gas-phase dissociation Zr(NEt2)⁺ (rearranged) → Zr⁺ + NEt2 / ωB97M-V//ωB97X-D3(BJ) (remark: not checked against measurements; an atom's spin-orbit lowering may be too small) / dissociation energy at 0 K 4.36 eV
gaseous Mo(SiH3)F4, name: tetrafluoro(silyl)molybdenum / ωB97M-V//ωB97X-D3(BJ) (remark: not checked against measurements) / adiabatic electron affinity 3.31 eV
pristine (110) facet of Ta, ordered monolayer of the carboxylic acid C19H38O2 (R-COOH → RCOO* + ½ H2, R = octadecyl), 4.35 molecules per nm², 1 per cell / rev-vdW-DF2 (remark: a carboxylate has bent over, and binds through its carbon too) / number of gauche defects in the chains 0 per cell / ⟨N_bonds⟩ (molecule–surface) 9 per molecule / bond length ⟨r(O_mol–Ta_surf)⟩ 2.32 Å / bond length ⟨r(C_mol–Ta_surf)⟩ 2.51 Å
CH3C(O)CHCCH* → CH2C(O)CHCCH* + H* on Al/Ir-terminated IrAl(110) / rev-vdW-DF2 (remark: this method missed its lab check) / ETS − EIS, with the adsorbed reactant as initial state 0.95 eV
near-interface carbon interstitial in SiO2/4H-SiC(11-20), 0.8 Å into the amorphous SiO2 from interface 1, bonded to 1 C + 1 O at charge +2, bonded to 1 C + 1 O + 1 Si at charge 0 / HSE06 (remark: one site in one model; a metastable level; this method missed its lab check; includes rebonding) / vertical charge transition level (charge +1 to 0) above the valence-band maximum of 4H-SiC 3.31 eV / energy gained by relaxing the defect in charge state 0 from the geometry of charge state +1 2.69 eV / vertical charge transition level (charge 0 to +1) above the valence-band maximum of 4H-SiC -0.14 eV / energy gained by relaxing the defect in charge state +1 from the geometry of charge state 0 0.76 eV / ΔQ between the relaxed geometries of charge states +1 and 0 4.7 amu^½ Å
Ce-doped monoclinic ZrO2 (P21/c) with 6.25% of cation sites substituted, clamped to the polar phase's (111) plane at +2% biaxial strain, in its own lowest orientation, one quasi-random Zr30Ce2O64 cell / HSE06 on r2SCAN+rVV10 geometries (remark: not checked against measurements) / total energy difference with respect to the Pca2_1 ferroelectric film -8.6 meV per formula unit
wurtzite OZn, Ti_Zn defect, charge +2, no free-carrier scattering, 1e20 defects/cm³ / r2SCAN + T-matrix and Boltzmann transport (remark: this method missed its lab check on dopants that give free carriers; the longest shear waves are probably too slow) / average phonon-defect scattering rate at 0.5 THz due to the mass difference only 0.00088 ns⁻¹ / average phonon-defect scattering rate at 1 THz due to the mass difference only 0.013 ns⁻¹
an O vacancy in amorphous InGaZnO4 of low density (5.24 g/cm³) / r²SCAN (remark: a learned potential made the glass; not checked against measurements) / standard deviation among samples of the long-range migration barrier measured from the deepest site, charge +2 0.22 eV
amorphous In-Ga-Zn-O (In:Ga:Zn = 10:1:1), In atom (bonded to 6 O; to 5 O without the defect; 3.37 Å from the defect) at an O vacancy (charge +2; the missing O was bonded to 3 In; nearest metals In at 2.3 Å, In at 2.3 Å, In at 2.5 Å, In at 3.1 Å and In at 3.2 Å) / LAK on r2SCAN geometries (remark: such values missed their lab check, which had only other elements; a learned potential made the glass) / ¹¹⁵In nuclear quadrupole coupling constant (C_Q) 92 MHz
a-Al2O3 slab with 7.2 surface OH per nm², H2 adsorbed on a full inhibitor layer of methanethiol (bound by MeSH + OH* → CH3S* + H2O; 4.5 per nm²), 1.11 nm² cell / transition-state theory on r2SCAN+rVV10 (remark: this method missed its lab check on layers' densities and losses; one patch of a glass that a learned potential made; the slab has a lower form) / log₁₀ of the Arrhenius prefactor for desorption of the intact molecule, in s⁻¹, at 250 °C 12.9 / log10 k_des (k_des in s⁻¹) for desorption of the intact molecule at 150 °C 12.9 / log10 k_des (k_des in s⁻¹) for desorption of the intact molecule at 250 °C 12.9 / log10 k_des (k_des in s⁻¹) for desorption of the intact molecule at 350 °C 12.9 / log10 k_des (k_des in s⁻¹) for desorption of the intact molecule at 450 °C 12.8
surface reaction SiClN(C(CH3)(NCH(CH3)2))(CH(CH3)2)(ads) → SiN(C(CH3)(NCH(CH3)2))(CH(CH3)2)(ads) + Cl(ads) on CoSi(100) with Co/Si termination / rev-vdW-DF2 (remark: not checked against measurements) / energy change of the surface reaction, each species adsorbed on its own 0.17 eV
a-HfO2 slab with 6.7 surface OH per nm², reaction O-H* + Hf(NEtMe)4 → O-Hf(NEtMe)3* + HNEtMe (Hf(NEtMe)4 = tetrakis(ethylmethylamido)hafnium) at a full inhibitor layer of aniline (bound by aniline + OH* → C6H6N* + H2O; 4.2 per nm²), 1.19 nm² cell / r2SCAN+rVV10 (remark: not checked against measurements; a surface atom is drawn up, over an unknown barrier; an unconfirmed saddle; crowded by its periodic images; one patch of a glass that a learned potential made) / ETS − EIS, with the adsorbed state as initial state (IS) 2.22 eV